the learned potential PET-MAD (on structures that it relaxed and DFT didn't) predicts that Ag2Tl2SiS4 (space group C2/c, monoclinic) (ion: Ag, by: vacancy) has a migration barrier for Ag by vacancies, by a learned potential of 0.67 eV and a migration barrier for Ag by vacancies in all three directions, by a learned potential of 0.77 eV.